Relaxed structures from a DFT study of interstitial H in Al2SbAs (P-4m2)

They can include metastable forms and reference structures, such as a clean host or a free molecule. Learned potentials proposed many of the starting structures, and made any amorphous part.

A periodic cell (Al48As24HSb24, atomic moments summing to 0.5 μB), relaxed in r2SCAN+rVV10:
97
Lattice="0 8.3578 11.8363 8.3578 -12.5367 0 8.3578 12.5367 0" pbc="T T T"
Sb 4.174 -4.174 0
Sb 8.355 -4.232 0.021
Sb 8.354 4.238 0.001
Sb 8.358 -8.607 0.111
Sb 8.355 8.608 0.114
Al 8.361 -6.386 1.582
Al 4.198 -2.089 1.59
Al 8.359 -2.108 1.605
Al 12.521 -2.09 1.588
Al 4.201 2.097 1.581
Al 8.361 2.112 1.587
Al 12.522 2.094 1.579
Al 4.181 6.269 1.59
Al 12.538 6.268 1.589
Al 8.359 6.377 1.573
Al 8.361 10.907 1.841
Al 8.364 -10.938 1.862
H 8.353 12.539 2.707
As 6.28 2.091 2.949
As 10.44 2.086 2.949
As 6.274 6.276 2.947
As 10.441 6.273 2.947
As 6.27 -6.277 2.951
As 10.447 -6.278 2.952
As 6.272 -2.085 2.965
As 10.444 -2.087 2.964
As 2.156 2.091 2.984
As 14.567 2.09 2.98
As 6.208 10.461 2.989
As 10.509 10.462 2.991
Al 6.266 -4.187 4.313
Al 10.448 -4.186 4.315
Al 2.103 0.012 4.349
Al 6.263 0.007 4.328
Al 10.451 0.005 4.328
Al 14.612 0.012 4.346
Al 2.101 4.182 4.327
Al 6.279 4.18 4.309
Al 10.436 4.178 4.307
Al 14.615 4.18 4.322
Al 6.264 8.356 4.317
Al 10.448 8.354 4.315
Sb 8.356 -4.18 5.908
Sb 4.183 0.027 5.943
Sb 8.355 0.011 5.915
Sb 12.53 0.021 5.943
Sb 4.196 4.166 5.915
Sb 8.356 4.183 5.919
Sb 12.516 4.16 5.911
Sb 16.713 4.169 5.905
Sb 4.179 8.358 5.915
Sb 8.355 8.373 5.912
Sb 12.531 8.359 5.913
Sb 8.355 12.549 5.937
Al 8.361 -6.273 7.498
Al 8.359 -2.09 7.502
Al 8.36 2.092 7.524
Al 4.203 6.255 7.495
Al 8.359 6.277 7.51
Al 12.517 6.253 7.49
Al 4.192 10.46 7.499
Al 8.358 10.457 7.522
Al 12.528 10.458 7.497
Al 8.36 14.635 7.533
Al 4.193 2.098 7.556
Al 12.529 2.097 7.553
As 6.253 -2.072 8.847
As 10.463 -2.067 8.843
As 2.111 6.241 8.838
As 14.607 6.242 8.837
As 6.289 2.075 8.912
As 10.429 2.075 8.91
As 6.276 6.265 8.881
As 10.441 6.263 8.878
As 6.268 10.451 8.882
As 10.446 10.452 8.88
As 6.277 14.659 8.905
As 10.44 14.657 8.906
Al 2.165 8.355 10.135
Al 14.55 8.351 10.14
Al 6.266 8.358 10.239
Al 10.444 8.357 10.234
Al 10.447 12.55 10.239
Al 6.266 12.551 10.238
Al 6.319 -0.03 10.286
Al 10.396 -0.027 10.284
Al 2.043 4.209 10.29
Al 6.274 4.173 10.252
Al 10.438 4.172 10.251
Al 14.671 4.209 10.291
Sb 8.359 -4.179 11.574
Sb 12.535 4.183 11.834
Sb 4.172 8.359 11.83
Sb 8.356 8.356 11.833
Sb 12.535 8.357 11.827
Sb 4.173 12.542 11.827
Sb 12.539 12.54 11.828

A periodic cell (Al48As24HSb24, charge +1), relaxed in r2SCAN+rVV10:
97
Lattice="0 8.3578 11.8363 8.3578 -12.5367 0 8.3578 12.5367 0" pbc="T T T"
Sb 0.008 -0.012 0.001
Sb 4.173 -0.015 0.004
Al 8.258 -10.42 1.523
Al 4.276 2.104 1.539
Al 8.347 -6.242 1.583
Al 4.218 -2.111 1.584
Al 8.369 -2.088 1.579
Al 12.531 -2.09 1.579
Al 8.373 2.09 1.584
Al 12.526 2.087 1.584
Al 4.192 6.291 1.586
Al 8.357 6.264 1.588
Al 12.541 6.26 1.587
Al 8.324 10.43 1.583
As 2.082 2.4 2.759
As 10.447 -6.178 2.925
As 10.45 -2.065 2.946
As 10.448 6.228 2.942
As 10.449 10.325 2.906
As 6.268 -6.267 2.952
As 6.286 -2.102 2.953
As 6.293 2.092 2.967
As 10.449 2.087 2.953
As 14.606 2.095 2.964
As 6.272 6.27 2.953
As 6.256 10.435 2.953
H 2.032 1.297 3.859
Al 6.275 -4.187 4.323
Al 10.447 -4.127 4.322
Al 6.299 -0.015 4.296
Al 10.453 0.008 4.315
Al 14.603 -0.013 4.294
Al 6.277 4.189 4.32
Al 10.447 4.161 4.322
Al 14.621 4.19 4.32
Al 2.089 4.35 4.34
Al 10.445 8.272 4.331
Al 6.265 8.351 4.323
Al 10.451 12.04 4.61
Sb 8.357 -8.352 5.909
Sb 8.361 -4.179 5.916
Sb 8.368 -0.003 5.914
Sb 12.538 -0.003 5.916
Sb 4.183 4.186 5.905
Sb 8.36 4.181 5.916
Sb 12.537 4.182 5.914
Sb 8.353 8.348 5.917
Sb 12.542 8.346 5.912
Sb 4.178 8.357 5.913
Sb 4.249 -0.011 5.951
Sb 8.294 12.522 5.953
Al 8.359 -6.265 7.514
Al 8.36 -2.093 7.51
Al 4.159 2.111 7.516
Al 8.36 2.09 7.503
Al 12.542 2.091 7.503
Al 4.181 6.272 7.511
Al 8.358 6.264 7.517
Al 12.54 6.265 7.516
Al 4.18 10.442 7.51
Al 8.341 10.413 7.544
Al 12.555 10.414 7.538
Al 8.38 14.644 7.518
As 6.283 -2.098 8.888
As 10.449 -2.09 8.872
As 6.261 2.094 8.853
As 10.451 2.089 8.864
As 2.091 6.271 8.873
As 6.265 6.269 8.873
As 10.449 6.268 8.872
As 14.631 6.269 8.873
As 6.253 10.438 8.892
As 10.449 10.448 8.875
As 6.278 14.627 8.859
As 10.449 14.627 8.886
Al 6.255 0.011 10.218
Al 10.448 0.001 10.222
Al 2.093 4.189 10.239
Al 6.266 4.177 10.224
Al 10.451 4.176 10.227
Al 14.632 4.177 10.225
Al 6.266 8.346 10.246
Al 14.629 8.348 10.243
Al 2.091 8.361 10.231
Al 10.449 8.354 10.234
Al 6.277 12.543 10.227
Al 10.447 12.532 10.243
Sb 8.35 0.04 11.803
Sb 4.184 4.165 11.824
Sb 8.357 4.188 11.812
Sb 12.544 4.184 11.814
Sb 8.36 8.36 11.827
Sb 12.538 8.358 11.827
Sb 8.355 12.537 11.829
Sb 12.54 12.533 11.827
Sb 4.181 12.567 11.815
Sb 8.359 16.706 11.824

A periodic cell (Al48As24HSb24, charge -1), relaxed in r2SCAN+rVV10:
97
Lattice="0 8.3578 11.8363 8.3578 -12.5367 0 8.3578 12.5367 0" pbc="T T T"
Sb 8.338 -8.448 0.046
Sb 12.529 -4.172 0.01
Sb 4.162 -0.004 0.019
Sb 8.357 -0.004 0.004
Sb 12.549 -0.003 0.005
Sb 8.353 4.182 0.001
Sb 8.349 8.43 0.05
Al 8.352 -6.305 1.576
Al 4.208 -2.117 1.595
Al 8.354 -2.1 1.596
Al 12.545 -2.087 1.612
Al 4.212 2.114 1.589
Al 8.359 2.089 1.601
Al 12.545 2.088 1.604
Al 4.178 6.269 1.598
Al 8.355 6.291 1.58
Al 12.537 6.254 1.596
Al 8.397 -10.587 1.686
Al 8.392 10.575 1.671
As 2.157 2.195 2.948
As 10.505 10.342 2.946
As 6.269 -6.271 2.961
As 10.439 -6.239 2.953
As 6.279 -2.086 2.973
As 10.444 -2.083 2.959
As 6.281 2.08 2.971
As 10.447 2.076 2.96
As 14.62 2.085 2.977
As 10.442 6.237 2.955
As 6.27 6.269 2.96
As 6.266 10.449 2.978
H 8.602 12.549 2.955
Al 10.023 12.539 4.019
Al 6.263 -4.181 4.325
Al 10.445 -4.165 4.327
Al 10.417 -0.003 4.336
Al 14.659 0 4.342
Al 2.109 4.229 4.331
Al 6.264 4.177 4.32
Al 10.444 4.159 4.323
Al 14.627 4.174 4.325
Al 10.466 8.307 4.333
Al 6.269 8.358 4.327
Al 6.166 -0.002 4.366
Sb 3.936 0.005 5.764
Sb 8.355 -4.176 5.923
Sb 8.307 -0.003 5.907
Sb 12.522 0.004 5.905
Sb 0.008 4.174 5.918
Sb 4.189 4.166 5.933
Sb 8.354 4.172 5.92
Sb 12.535 4.167 5.919
Sb 4.179 8.354 5.925
Sb 8.365 8.362 5.923
Sb 12.544 8.356 5.941
Sb 8.316 12.536 6.018
Al 12.51 10.526 7.444
Al 8.359 -6.272 7.514
Al 8.344 -2.081 7.516
Al 4.153 2.013 7.458
Al 8.346 2.077 7.514
Al 12.527 2.078 7.521
Al 4.187 6.257 7.517
Al 8.357 6.268 7.514
Al 12.536 6.257 7.517
Al 4.173 10.46 7.507
Al 8.352 10.431 7.554
Al 8.355 14.643 7.552
As 6.234 -2.071 8.843
As 10.444 -2.082 8.871
As 6.245 2.067 8.852
As 10.432 2.081 8.886
As 2.097 6.257 8.874
As 6.271 6.265 8.886
As 10.445 6.266 8.884
As 14.621 6.258 8.874
As 6.25 10.432 8.895
As 10.457 10.438 8.883
As 6.257 14.646 8.893
As 10.452 14.636 8.891
Al 6.281 -0.005 10.244
Al 6.259 4.151 10.22
Al 10.44 4.173 10.246
Al 2.094 8.357 10.217
Al 14.607 8.371 10.197
Al 6.268 12.542 10.233
Al 10.44 12.535 10.238
Al 10.411 -0.007 10.264
Al 2.067 4.18 10.268
Al 14.635 4.187 10.271
Al 6.251 8.348 10.263
Al 10.454 8.357 10.25
Sb 8.346 -4.176 11.761
Sb 4.185 4.161 11.828
Sb 8.344 4.159 11.832
Sb 4.178 12.547 11.818
Sb 12.535 12.525 11.829

A periodic cell (Al48As24HSb24, charge -1), relaxed in r2SCAN+rVV10:
97
Lattice="0 8.3578 11.8363 8.3578 -12.5367 0 8.3578 12.5367 0" pbc="T T T"
Sb 4.176 -4.185 0.01
Sb 8.352 -4.184 0
Sb 12.537 -4.188 0.005
Sb 4.21 4.159 0.032
Sb 8.362 4.164 0.009
Sb 12.531 4.155 0.006
Sb 8.36 8.351 0.001
Sb 16.673 -0.01 0.071
Al 4.16 -2.032 1.538
Al 8.356 -10.441 1.614
Al 8.361 -6.281 1.589
Al 8.344 -2.093 1.599
Al 12.524 -2.094 1.6
Al 4.168 2.003 1.551
Al 8.346 2.069 1.606
Al 12.513 2.062 1.605
Al 4.199 6.254 1.602
Al 8.359 6.261 1.598
Al 12.528 6.251 1.59
Al 8.356 10.426 1.624
As 6.261 -6.28 2.944
As 10.459 -6.286 2.949
As 6.239 -2.077 2.935
As 10.438 -2.093 2.961
As 6.252 2.049 2.954
As 2.096 2.08 2.958
As 10.426 2.061 2.983
As 14.613 2.096 2.955
As 6.277 6.26 2.974
As 10.445 6.256 2.966
As 6.256 10.427 2.969
As 10.456 10.428 2.962
Al 6.253 -4.173 4.28
Al 10.451 -4.192 4.302
Al 2.089 -0.012 4.317
Al 14.63 0.001 4.306
Al 6.261 4.145 4.309
Al 2.088 4.164 4.324
Al 10.433 4.162 4.329
Al 14.616 4.175 4.322
Al 6.26 8.345 4.343
Al 10.453 8.346 4.331
Al 6.319 -0.023 4.362
Al 10.382 -0.027 4.375
Sb 8.347 -4.215 5.846
Sb 4.183 -0.011 5.907
Sb 12.542 0.021 5.884
Sb 8.342 4.129 5.923
Sb 4.181 4.169 5.917
Sb 12.53 4.179 5.921
Sb 8.36 8.332 5.923
Sb 4.167 8.36 5.932
Sb 12.549 8.354 5.918
Sb 8.357 12.508 5.913
Sb 8.348 16.689 5.911
Sb 8.346 -0.209 6.037
Al 8.36 -6.268 7.488
Al 8.352 1.997 7.481
Al 4.179 2.072 7.513
Al 12.538 2.086 7.514
Al 8.348 6.235 7.514
Al 4.178 6.256 7.516
Al 12.545 6.267 7.522
Al 8.374 10.424 7.519
Al 12.542 10.446 7.518
Al 4.26 10.486 7.492
Al 8.356 14.603 7.505
Al 8.437 -2.42 7.766
As 2.084 6.218 8.845
H 8.616 -3.937 8.869
As 6.236 -2.099 8.91
As 10.601 -1.937 8.876
As 6.27 2.077 8.876
As 10.441 2.125 8.865
As 6.263 6.261 8.884
As 10.442 6.271 8.873
As 14.634 6.27 8.88
As 6.305 10.434 8.891
As 10.453 10.436 8.881
As 6.271 14.621 8.879
As 10.443 14.609 8.876
Al 1.731 8.429 9.966
Al 6.264 -0.009 10.246
Al 2.093 4.163 10.237
Al 6.259 4.166 10.238
Al 10.445 4.192 10.242
Al 14.627 4.181 10.239
Al 10.409 8.351 10.249
Al 6.274 12.529 10.243
Al 10.447 12.523 10.242
Al 10.494 0.077 10.262
Al 6.177 8.346 10.275
Al 14.623 8.357 10.268
Sb 3.963 8.346 11.698
Sb 8.373 -0.01 11.825
Sb 8.306 8.348 11.829
Sb 12.501 8.34 11.834

A periodic cell (Al48As24HSb24, charge -1), relaxed in r2SCAN+rVV10:
97
Lattice="0 8.3578 11.8363 8.3578 -12.5367 0 8.3578 12.5367 0" pbc="T T T"
Sb 4.178 -4.176 0.005
Sb 4.177 4.172 0.002
Sb 4.177 -0.002 0.231
Al 8.38 -10.513 1.516
Al 8.338 -2.03 1.518
Al 8.339 2.024 1.515
Al 8.378 10.507 1.522
Al 8.358 -6.269 1.583
Al 12.536 -2.074 1.58
Al 12.539 2.077 1.578
Al 4.18 6.268 1.587
Al 8.357 6.265 1.585
Al 12.539 6.267 1.59
Al 4.179 -2.144 1.682
Al 4.182 2.139 1.681
As 10.423 -2.073 2.916
As 10.426 2.075 2.911
As 14.649 2.076 2.912
As 6.289 10.466 2.915
As 6.273 -6.272 2.957
As 10.442 -6.264 2.953
As 6.299 -2.114 2.979
As 2.058 2.106 2.973
As 6.303 2.1 2.974
As 6.271 6.27 2.954
As 10.443 6.262 2.955
As 10.416 10.419 2.98
Al 6.291 -4.194 4.341
Al 10.441 -4.16 4.293
Al 2.085 -0.004 4.313
Al 6.271 -0.005 4.319
Al 10.445 0.003 4.294
Al 14.623 0.004 4.294
Al 2.073 4.186 4.325
Al 6.284 4.184 4.324
Al 10.437 4.155 4.291
Al 14.635 4.156 4.293
Al 10.419 8.339 4.341
Al 6.268 8.377 4.29
Sb 8.379 -4.185 5.936
Sb 4.175 -0.011 5.912
Sb 8.364 -0.003 5.91
Sb 12.533 0.001 5.882
Sb 4.178 4.18 5.891
Sb 8.367 4.186 5.918
Sb 12.534 4.173 5.888
Sb 16.702 4.183 5.918
Sb 4.178 8.369 5.882
Sb 8.328 8.351 5.932
Sb 12.533 8.352 5.91
Sb 8.348 12.535 5.905
Al 8.358 -6.277 7.529
Al 8.363 -2.084 7.518
Al 4.178 2.092 7.489
Al 8.361 2.086 7.502
Al 12.538 2.084 7.484
Al 4.181 6.276 7.496
Al 8.36 6.261 7.529
Al 12.539 6.261 7.503
Al 4.18 10.45 7.495
Al 12.538 10.436 7.513
Al 8.356 10.454 7.513
Al 8.358 14.622 7.502
As 6.261 10.508 8.85
As 6.269 -2.106 8.877
As 10.457 -2.029 8.852
As 6.264 2.071 8.863
As 10.453 2.1 8.865
As 2.098 6.197 8.853
As 6.261 6.199 8.853
As 10.455 6.278 8.877
As 14.62 6.275 8.879
As 10.446 10.433 8.875
As 6.262 14.636 8.865
As 10.45 14.607 8.867
H 4.176 8.35 9.137
Al 2.515 8.351 10.038
Al 5.847 8.353 10.041
Al 6.268 -0.015 10.227
Al 10.445 0.02 10.238
Al 2.087 4.148 10.24
Al 6.267 4.149 10.235
Al 10.447 4.186 10.229
Al 14.625 4.184 10.231
Al 10.443 12.521 10.229
Al 6.267 12.556 10.236
Al 10.385 8.356 10.272
Al 14.69 8.352 10.275
Sb 0.203 8.352 11.682
Sb 8.154 8.354 11.681
Sb 8.352 -0.003 11.83
Sb 8.357 4.178 11.828
Sb 12.534 4.183 11.833
Sb 12.535 8.36 11.81
Sb 8.355 12.534 11.83
Sb 12.534 12.535 11.829
Sb 8.353 16.714 11.833

A periodic cell (Al24As12HSb12, charge -1), relaxed in r2SCAN+rVV10 with forces of up to 0.14 eV/Å left:
49
Lattice="-4.1789 -8.3578 -5.9181 4.1789 -8.3578 5.9181 -8.3578 4.1789 5.9181" pbc="T T T"
As -6.252 -6.239 -2.962
Al -6.024 -4.091 -1.722
Al -2.217 -4.13 -1.657
Al -2.098 -12.501 -1.629
Al -6.269 -8.297 -1.571
Al -2.041 -8.341 -1.546
Sb -8.218 -4.143 -0.056
Sb -4.167 -12.494 0.012
Sb -8.368 -8.319 0.023
Sb -4.178 -8.289 0.01
Sb -12.507 -4.181 0.015
Sb -0.07 -4.202 -0.019
Sb -0.015 -8.542 0.135
Sb -4.152 -4.126 0.12
Al -0.023 -6.32 1.549
Al 0.018 -14.619 1.604
Al -4.224 -10.388 1.59
Al -8.353 -6.199 1.582
Al -8.347 -2.092 1.594
Al -0.009 -2.107 1.579
Al -4.182 -6.233 1.655
Al -4.185 -2.037 1.675
Al -0.021 -10.801 1.887
As -10.45 -6.226 2.949
H -0.083 -12.236 3.023
As -6.285 -10.424 2.972
As -2.194 -10.319 2.991
As -6.279 -6.235 2.991
As -2.081 -6.218 2.993
As 2.057 -6.238 2.952
As -10.431 -2.089 2.973
As -6.287 -2.07 3.019
As -2.073 -2.03 2.996
Al -6.266 -8.331 4.328
Al -2.086 -4.125 4.338
Al -6.21 -12.505 4.366
Al -2.105 -8.28 4.37
Al 2.11 -8.298 4.35
Al -6.332 -4.164 4.4
Al -6.301 0.031 4.36
Sb -8.37 -8.403 5.867
Sb 0.007 -8.333 5.947
Sb -4.177 -4.143 5.929
Sb -4.194 -8.314 5.967
Al -4.146 -6.216 7.544
Al 0.013 -6.23 7.529
Al -4.197 -2.057 7.532
As -6.197 -6.189 8.917
As -2.062 -6.235 8.907

A periodic cell (Al48As24HSb24, charge -1), relaxed in r2SCAN+rVV10:
97
Lattice="0 8.3578 11.8363 8.3578 -12.5367 0 8.3578 12.5367 0" pbc="T T T"
Sb 12.544 -4.173 0.005
Sb 4.188 0.002 0.015
Sb 12.528 -0.002 0.002
Sb 8.373 8.305 0.005
Sb 8.354 12.509 0.006
Sb 8.367 3.964 0.124
Al 8.338 -10.472 1.602
Al 8.358 -6.292 1.586
Al 4.176 -2.105 1.596
Al 8.355 -2.09 1.569
Al 12.528 -2.087 1.607
Al 4.098 2.127 1.576
Al 12.524 2.089 1.601
Al 8.36 6.173 1.562
Al 4.174 6.266 1.594
Al 12.534 6.252 1.595
Al 8.369 10.41 1.596
Al 8.274 1.736 1.854
As 6.269 -2.139 2.925
As 6.269 6.303 2.948
As 6.27 -6.285 2.957
As 10.442 -6.276 2.961
As 10.439 -2.088 2.963
H 8.089 0.257 2.955
As 2.049 2.076 2.972
As 10.473 2.078 2.995
As 14.614 2.08 2.962
As 6.113 2.24 2.961
As 10.442 6.253 2.957
As 10.45 10.439 2.967
As 6.274 10.453 2.956
Al 6.615 0.069 4.055
Al 6.263 -4.192 4.317
Al 10.442 -4.178 4.321
Al 14.665 -0.004 4.331
Al 2.08 4.171 4.326
Al 10.449 4.169 4.33
Al 14.621 4.167 4.325
Al 6.217 4.256 4.345
Al 10.451 8.342 4.32
Al 6.268 8.372 4.322
Al 2.177 -0.012 4.355
Al 10.457 -0.004 4.354
Sb 4.388 -0.015 5.782
Sb 8.353 -4.18 5.92
Sb 12.576 -0.025 5.921
Sb 8.341 4.171 5.906
Sb 12.54 4.158 5.931
Sb 4.176 8.345 5.919
Sb 12.537 8.349 5.922
Sb 8.359 8.356 5.919
Sb 8.409 12.529 5.914
Sb 8.35 16.705 5.926
Sb 8.402 -0.008 5.986
Sb 4.146 4.166 5.952
Al 8.354 -6.272 7.517
Al 8.356 -2.106 7.542
Al 4.188 2.004 7.466
Al 8.356 2.096 7.529
Al 12.562 2.06 7.524
Al 4.157 6.257 7.524
Al 8.353 6.258 7.508
Al 12.543 6.256 7.512
Al 4.191 10.435 7.522
Al 8.368 10.445 7.519
Al 12.553 10.499 7.455
Al 8.369 14.61 7.523
As 6.257 -2.106 8.881
As 10.456 -2.107 8.888
As 6.258 2.079 8.875
As 10.457 2.097 8.869
As 6.255 6.249 8.87
As 2.077 6.262 8.894
As 10.451 6.258 8.865
As 14.626 6.255 8.887
As 6.275 10.444 8.883
As 10.474 10.463 8.852
As 6.289 14.596 8.903
As 10.461 14.585 8.872
Al 6.265 -0.012 10.239
Al 10.441 0.005 10.222
Al 2.094 4.146 10.225
Al 6.269 4.161 10.243
Al 10.457 4.175 10.241
Al 14.64 4.16 10.249
Al 6.259 8.344 10.22
Al 14.619 8.347 10.249
Al 10.465 8.367 10.199
Al 2.096 8.348 10.262
Al 6.333 12.51 10.3
Al 10.39 12.514 10.283
Sb 8.359 -0.03 11.832
Sb 4.176 4.166 11.832
Sb 8.368 4.152 11.829
Sb 8.366 8.313 11.754
Sb 12.529 12.526 11.827
Sb 4.169 12.554 11.804

A periodic cell (Al24As12HSb12, charge +1), relaxed in r2SCAN+rVV10:
49
Lattice="-4.1789 -8.3578 -5.9181 4.1789 -8.3578 5.9181 -8.3578 4.1789 5.9181" pbc="T T T"
As -6.284 -6.249 -2.964
As -2.103 -6.251 -2.94
Al -2.068 -12.578 -1.579
Al -2.082 -8.319 -1.579
Al -6.267 -4.166 -1.601
Al -2.108 -4.153 -1.603
Al -6.295 -8.261 -1.535
Sb -4.164 -12.529 0.002
Sb -4.172 -8.36 0.001
Sb 0.002 -8.362 0.02
Sb -8.348 -4.176 0.005
Sb -4.18 -4.184 0.004
Al 0.491 -2.092 1.324
Al -0.001 -14.613 1.627
Al -0.009 -10.457 1.597
Al -4.171 -10.442 1.595
Al -8.282 -6.253 1.607
Al -4.162 -6.27 1.593
Al 0.029 -6.293 1.627
Al -8.403 -2.081 1.584
Al -4.338 -2.089 1.561
H -1.282 -2.003 2.067
As -6.251 -10.438 2.95
As -2.087 -10.448 2.959
As -10.331 -6.267 3.031
As -6.223 -6.275 2.978
As -2.075 -6.29 2.951
As -6.348 -2.1 2.974
As -2.403 -2.082 3.156
Al -6.23 -12.521 4.289
Al -6.256 -8.366 4.327
Al -2.083 -8.369 4.318
Al 2.083 -8.392 4.317
Al -6.28 -4.188 4.328
Al -6.263 -0.002 4.297
Al -2.093 -4.269 4.368
Sb -8.333 -12.478 5.887
Sb -8.339 -8.367 5.932
Sb -4.167 -8.357 5.916
Sb 0.005 -8.35 5.925
Sb -4.195 -4.178 5.932
Sb -8.356 -0.063 5.899
Sb -4.211 0.007 5.95
Al -4.181 -6.276 7.51
Al -0.014 -6.262 7.511
Al -4.165 -2.095 7.523
As -6.269 -6.273 8.866
As -2.097 -6.266 8.876
As -6.243 -2.113 8.897

A periodic cell (Al24As12HSb12, charge +1), relaxed in HSE06:
49
Lattice="-4.1789 -8.3578 -5.9181 4.1789 -8.3578 5.9181 -8.3578 4.1789 5.9181" pbc="T T T"
As -6.291 -6.265 -2.952
H -2.177 -7.073 -2.079
Al -2.106 -12.596 -1.611
Al -6.284 -8.374 -1.631
Al -6.276 -4.175 -1.596
Al -2.091 -4.028 -1.565
Al -2.085 -8.861 -1.305
Sb -4.244 -8.38 0.036
Sb -8.364 -4.189 0.003
Sb -4.186 -4.184 -0.005
Sb -0.004 -0.004 0.003
Al -0.104 -14.599 1.523
Al -8.266 -2.083 1.542
Al -4.2 -10.483 1.619
Al 0.001 -10.455 1.614
Al -8.312 -6.282 1.574
Al -4.146 -6.262 1.594
Al -0.022 -6.253 1.596
Al -4.178 -2.096 1.583
Al -0.037 -2.096 1.575
As -10.459 -1.782 2.761
As -10.445 -6.376 2.889
As -6.242 -6.287 2.949
As -6.283 -10.463 2.971
As -2.095 -10.448 2.96
As -2.083 -6.274 2.97
As -6.247 -2.091 2.974
As -2.095 -2.108 2.953
Al -6.276 -12.543 4.328
Al -6.261 -8.372 4.315
Al -2.082 -8.363 4.323
Al 2.079 -8.329 4.329
Al -6.234 -4.199 4.294
Al -2.084 -4.183 4.327
Al -6.259 0.007 4.32
Sb -0.003 -8.362 5.924
Sb -8.368 -8.324 5.887
Sb -4.175 -8.339 5.91
Sb -8.286 -4.182 5.942
Sb -4.171 -4.179 5.913
Sb 0.002 -4.189 5.919
Sb -8.349 -0.003 5.908
Sb -4.168 -0.008 5.91
Al -4.168 -6.256 7.506
Al -0.019 -6.274 7.508
Al -4.176 -2.094 7.498
As -2.093 -6.268 8.883
As -6.259 -6.202 8.864
As -6.272 -2.107 8.85

A periodic cell (Al24As12HSb12, net moment 1 μB), relaxed in HSE06:
49
Lattice="-4.1789 -8.3578 -5.9181 4.1789 -8.3578 5.9181 -8.3578 4.1789 5.9181" pbc="T T T"
Al -4.148 -6.771 -4.008
H -4.14 -8.362 -3.166
As -6.316 -6.273 -2.924
Al -2.03 -12.572 -1.559
Al -2.054 -8.349 -1.555
Al -6.255 -4.175 -1.584
Al -6.276 -8.345 -1.549
Al -2.046 -4.151 -1.537
Sb -4.151 -12.526 -0.008
Sb -8.365 -8.35 0.034
Sb 0.028 -8.363 0.045
Sb -4.157 -8.332 0.021
Sb -8.346 -4.184 0.014
Sb -4.171 -4.183 0.017
Sb 0.02 -12.783 0.087
Sb 0.009 -3.941 0.101
Al 0.006 -10.549 1.574
Al -4.145 -10.432 1.575
Al -8.328 -6.269 1.614
Al -4.173 -6.265 1.623
Al 0.003 -6.177 1.574
Al -8.322 -2.084 1.594
Al -4.195 -2.085 1.599
Al 0.027 -1.63 1.88
As -6.232 -10.434 2.927
As -2.068 -10.457 2.957
As -10.358 -6.271 3.031
As -6.258 -6.281 2.999
As -2.069 -6.254 2.963
As -10.348 -2.079 3.023
As -6.265 -2.074 2.995
As -2.141 -2.062 2.999
Al -6.166 -12.544 4.221
Al 2.016 -8.373 4.206
Al -2.069 -8.356 4.307
Al -6.259 -4.178 4.34
Al -2.069 -4.171 4.327
Al -6.286 -8.387 4.356
Al -6.291 0.025 4.37
Sb -4.158 -8.369 5.903
Sb 0.02 -8.372 5.903
Sb -4.157 -4.179 5.922
Al -4.163 -6.28 7.49
Al 0.015 -6.275 7.473
Al -4.166 -2.091 7.508
As -6.265 -6.312 8.84
As -2.061 -6.298 8.84
As -6.271 -2.072 8.845
Sb -4.168 -4.183 11.572

A periodic cell (Al24As12HSb12, charge -1), relaxed in HSE06:
49
Lattice="-4.1789 -8.3578 -5.9181 4.1789 -8.3578 5.9181 -8.3578 4.1789 5.9181" pbc="T T T"
Al -4.114 -6.401 -4.224
H -3.922 -8.348 -2.939
As -6.246 -6.267 -2.927
Al -2.486 -8.358 -1.886
Al -2.039 -12.6 -1.577
Al -6.178 -8.358 -1.574
Al -6.242 -4.178 -1.569
Al -2.045 -4.12 -1.569
Sb -0.221 -8.359 -0.134
Sb -4.146 -12.53 0.02
Sb -8.316 -8.369 -0.018
Sb -8.338 -4.186 0.032
Sb -4.148 -4.181 0.031
Sb 0.006 -12.62 0.074
Sb -4.173 -8.34 0.127
Sb 0.006 -4.11 0.07
Al -0.004 -10.409 1.506
Al 0 -6.312 1.509
Al -4.151 -10.455 1.646
Al -8.304 -6.306 1.602
Al -8.301 -2.069 1.606
Al -4.151 -2.088 1.626
Al -4.153 -6.246 1.671
Al 0.067 -1.98 1.687
As -6.254 -10.454 2.983
As -2.043 -10.452 2.978
As -10.36 -6.375 2.968
As -6.25 -6.264 3.016
As -2.034 -6.255 2.98
As -6.237 -2.09 2.998
As -2.06 -2.086 2.989
As -10.359 -1.987 2.969
Al -6.244 -12.548 4.326
Al -2.053 -8.351 4.327
Al 2.101 -8.364 4.284
Al -2.071 -4.173 4.347
Al -6.285 -8.367 4.366
Al -6.349 -4.175 4.392
Al -6.279 0.002 4.367
Sb -4.147 -8.352 5.915
Sb 0.039 -8.362 5.934
Sb -4.186 -4.176 5.923
Al -4.166 -6.264 7.518
Al 0.031 -6.268 7.527
Al -4.165 -2.086 7.515
As -6.28 -6.257 8.844
As -6.276 -2.111 8.846
As -2.067 -6.281 8.884
Sb -4.172 -4.191 11.793
